Calculated properties

Q: What does MACE-MPA-0 (machine-learned potential) give for Ge4HfMn3Ti (space group Fmm2, no. 42)?
A: The lowest Γ-point phonon frequency excluding acoustic modes (imaginary reported as negative) is 77.78 1/cm.

Task: estimate the PET-OMat-S (machine-learned potential) result for Nb4Ni3 (space group P6/mmm, no. 191) (lattice fixed to that of Nb4Au3).
Answer: single-crystal elastic constant C44 48.95 GPa, Poisson's ratio (Hill) 0.259, aggregate compressional wave velocity VP 4.783 km/s, transverse wave speed cT in a polycrystalline solid 2.728 km/s and elastic-constant Debye temperature TD 343.2 K

Task: estimate the MS-PBEl result for Rb2AuBr7 (space group I4/mmm).
Answer: average electron effective mass 0.48 m0

Task: estimate the MS-PBEl result for Ru (space group Im-3m).
Answer: DOS within ~0.2 eV of EF 1.802 states/eV per atom, mean carrier speed at the Fermi energy 3.916 10⁵ m/s and energy relative to fcc 554.8 meV per atom

Q: What does r2SCAN give for CdCsLaSe3 (space group Cmcm, no. 63)?
A: The orientationally averaged effective hole mass (harmonic average) is 0.723 m0.

Task: estimate the PET-MAD-S 1.6 (machine-learned potential) result for Cd2Hg2KSb3 (space group R-3m, no. 166).
Answer: lowest Γ-point phonon frequency excluding acoustic modes (imaginary reported as negative) 20.45 1/cm

Task: estimate the r2SCAN+D3(BJ) result for Sc2Si4O11 (space group P-1) (-0.8% uniaxial strain along [100]).
Answer: average electron effective mass 1.59 m0

Q: What does MACE-MPA-0 (machine-learned potential) give for BiCa2O6Sc (space group R-3, no. 148)?
A: The volume per atom is 13.7 Å3/atom.

Q: What does r2SCAN give for Cu2HgPbSe2Te2 (space group C2, no. 5) (-2% uniaxial strain parallel to [001])?
A: The a-axis length is 13.62 Å, the unit-cell edge length b is 6.149 Å, the c-axis lattice parameter is 5.975 Å, the crystallographic density Dx is 6.991 g/cm3, the mean NN distance is 2.532 Å and the minimum first-shell distance around Te is 2.581 Å.

Task: estimate the HSE06 result for CaGeNi2Si (space group P4/nmm, no. 129) (remark: without LO-TO splitting).
Answer: maximum zone-center phonon frequency (no LO-TO splitting) 335 1/cm

Q: What does PBEsol give for Ge7S5SeTe (space group R3m, no. 160) (remark: doubtful: it relaxed to a cell whose proportions differ from the given one's by over 8%)?
A: The orientationally averaged effective hole mass (harmonic average) is 0.404 m0.

Task: estimate the HSE06 result for Ca2Ti2SnO8 (space group C2/m) (+3% uniaxial strain along [001], other dimensions held).
Answer: mean NN distance 2.025 Å, minimum first-shell distance around Ti 1.890 Å and distance from titanium to the furthest atom in its first coordination sphere 2.123 Å